First-principles data

At the DFT (r2SCAN) level, TbCoSi₂ (Cmcm) shows a wavelength (dip in reflectance) of 580 nm and a reflectance (dip in reflectance) of 38 %. At the DFT (r2SCAN) level, TaCoRhCu (Pmmm) shows a plasma frequency of 3.15 eV, a rms Fermi velocity of 5.53 ×10⁵ m/s, a resistivity times mean free path of 29.9 ×10⁻¹⁶ Ω m², a lowest plasma frequency of 2.88 eV, a highest plasma frequency of 3.31 eV and a resistivity times mean free path along best axis of 27.4 ×10⁻¹⁶ Ω m².